DFT results

Task: estimate the r2SCAN result for Ti2VSi2 (titanium vanadium silicide) (space group P4/mbm) (uniaxial [110] strain of +0.5%).
Answer: electronic density of states near the Fermi level (within about 0.2 eV) 0.496 states/eV per atom, energy relative to the unstrained structure 0.343 meV atom⁻¹ and longitudinal stress in uniaxial tension (+) or compression (−) 1.395 GPa